DFT results

HSE06 on r²SCAN geometries predicts that an H atom (neighbours Ga at 1.58 Å (which has 3 O); nearest O at 2.70 and 2.71 Å) at an O vacancy holding one H (charge 0; as H on metal; the missing O was bonded to 2 Ga and 1 Zn; nearest metals Ga at 1.7 Å, Ga at 2.0 Å, Zn at 2.1 Å, Zn at 2.5 Å and Zn at 3.4 Å) in a-Ga-Zn-O (cation ratio Ga:Zn = 1:2) (remark: not checked against measurements; a learned potential made the glass; this form is never the stable one in HSE06) has an isotropic ¹H hyperfine coupling of 72.6 MHz, a principal ¹H hyperfine value (smallest in size) of 65.0 MHz, a principal ¹H hyperfine value (middle in size) of 66.6 MHz and a principal ¹H hyperfine value (largest in size) of 86.3 MHz.